Simulation summary

HSE gives a Bi atom occupying a Ta lattice site in LiNbO3-type LiO$_3$Ta a distance from the Bi atom to its nearest neighbour, O (charge 0) of 2.03 Å, a displacement of the Bi atom from the lattice site (charge 0) of 0.04 Å, a distance from the Bi atom to its nearest neighbour, O (charge -2) of 2.21 Å and a displacement of the Bi atom from the lattice site (charge -2) of 0.08 Å.